Computed values

Task: estimate the HSE06 result for PbFe2I6 [No. 12].
Answer: magnetization M 0.9 Bohr magnetons per atom

Task: estimate the PBEsol result for Ti2NiSi [No. 123] (keeping the V2NiSi lattice).
Answer: magnetization M 0.0 Bohr magnetons per atom

Q: What does LDA (VWN) give for Ta2V2WFe [No. 99]?
A: The magnetization M is 0.0 Bohr magnetons per atom.

Q: What does HSE06+D3(BJ) give for 1T-VSe2?
A: The magnetization M is 0.3 Bohr magnetons per atom.

Q: What does r2SCAN give for Mg2Co3Ga [No. 166] (-1% isotropic strain within the (0001) plane)?
A: The magnetization M is 0.7 Bohr magnetons per atom.

Task: estimate the HSE06 result for FeRh2In [R-3m] (+2% biaxial strain in the (0001) plane) (remark: not the ground state).
Answer: magnetization M 0.0 Bohr magnetons per atom

Task: estimate the LDA result for Ta2AlCo5 [No. 21] (+2.4% strain along [100], no Poisson relaxation).
Answer: magnetization M 0.2 Bohr magnetons per atom

Task: estimate the r2SCAN result for PdNi2Ga [No. 123].
Answer: magnetization M 0.2 Bohr magnetons per atom

Q: What does r2SCAN give for Ag2CdVTe4 [I-42m]?
A: The magnetization M is 0.1 Bohr magnetons per atom.

Q: What does WC give for Eu2NiPdZn2Al4 [Amm2]?
A: The magnetization M is 1.4 Bohr magnetons per atom.

Task: estimate the rev-vdW-DF2 result for In2Ga2TiN5 [No. 160] (keeping the In2Ga2AlN5 lattice).
Answer: magnetization M 0.1 Bohr magnetons per atom

Q: What does HSE06 give for Ba3CaFe2Se9 [P3m1] (remark: not the ground state)?
A: The magnetization M is 0.0 Bohr magnetons per atom.

Q: What does HSE06 give for WFe4 [Fmmm]?
A: The magnetization M is 2.1 Bohr magnetons per atom.

Q: What does r2SCAN give for Cd3Nd [No. 225] (remark: not the ground state)?
A: The magnetization M is 0.9 Bohr magnetons per atom.

Q: What does SOGGA give for Ge2MnSe4 [No. 166] (at 2 gigapascals)?
A: The magnetization M is 0.5 Bohr magnetons per atom.

Task: estimate the PBEsol+SOC result for TiCo4Au [No. 216] (remark: doubtful).
Answer: magnetization M 0.8 Bohr magnetons per atom